First-principles data

When a (0001) slab of Ni$_{2}$Co (around 12 Å thick, {111} surface in the parent cubic setting, substitutional Fe on the outermost Ni sites) is calculated with PBEsol, the mean nearest-neighbor separation is 2.445 Å, the thickness t measured between outermost atomic centres is 10.09 Å and the separation between a replacement atom and the closest atom in the rest of the thin film is 2.488 Å. When the (100) surface of In$_{7}$Ir$_{2}$Ca (I4/mmm) (9.1 Å slab) is calculated with HSE06, the work function is 4.0 eV.